Computed values

| Crystal | Space group | Case | Method | Remark | Result | expt. |
|---|---|---|---|---|---|---|
| AgCl(1 1 0) surface | P4$_{2}$/mnm | 17.5 Å thick layer | HISS | doubtful: the cells may differ in a second way, such as a distortion that only some of them made, so their differences needn't come from the stated change | theoretical lowest direct bandgap 3.573 eV | bulk AgCl (Fm-3m): smallest direct gap = 5.15 eV (single crystal, direct transition at zone centre) |
| AlAsZr$_{4}$(1 0 1) surface | P4/mcc | 4.2 Å thick layer | HISS | - | E$_{vac}$ − E$_{F}$ 3.74 eV | - |